According to r2SCAN, CdAl4AsP3S [Pm] has an E_f of -0.73 eV per atom.